HSE06 run on ZnK6S4 in P63mc finished: calculated bandgap = 3.0 eV
HSE06 run on tetragonal AuCsI3 finished: calculated bandgap = 1.1 eV [experiment: band gap 1.31 eV]
GW (G₀W₀@r2SCAN) run on defect chalcopyrite Ga2HgSe4 in I-4 finished: calculated bandgap = 2.1 eV [experiment: band gap 1.95 eV (defect chalcopyrite, 298 K)]
r2SCAN+rVV10 run on SnGeCl2F2 in P21 finished: calculated bandgap = 3.9 eV
G0W0 with spin-orbit coupling run on KIBr4 in I4/mcm finished: calculated bandgap = 3.2 eV
GW (G₀W₀@r2SCAN) run on Zr2CaSrO6 in Pmn21 finished: calculated bandgap = 6.1 eV
DD-r2SCANH with spin-orbit coupling run on KBrO3 in R3m finished: calculated bandgap = 7.0 eV
HSE06 run on Al2MgF8 in C222 finished: calculated bandgap = 9.3 eV
HSE06 run on Zn2RaAs2 in I4/mmm finished: calculated bandgap = 0.4 eV
r2SCAN+rVV10 run on YPoSe in Immm finished: calculated bandgap = 0.0 eV
DD-r2SCANH with spin-orbit coupling run on SrPbTe2O6 in P1 finished: calculated bandgap = 4.8 eV
HSE06 run on Ga6Ge2SiS3 in Pna21 finished: calculated bandgap = 1.8 eV
GGA-PBEsol run on La6IrIn2 in P-62m finished: calculated bandgap = 0.0 eV
r²SCAN run on NaTl-type AlLi finished: calculated bandgap = 0.0 eV [experiment: band gap 0 eV (NaTl type, metallic, no gap)]
HSE06 run on AlDySrO4 in I4mm (remark: 4f levels left out) finished: calculated bandgap = 5.3 eV
HSE06 run on Rb2PbF6 in P63mc finished: calculated bandgap = 5.6 eV